First-principles data

Q: What does r2SCAN+rVV10 give for SnPb₅Se₈ (tin lead selenide) (#12) (remark: doubtful: the cell and its end members may not have kept one structure)?
A: The mixing energy relative to Sn₃Se₄ and Pb₃Se₄ in the R-3m structure is 21.87 meV per atom.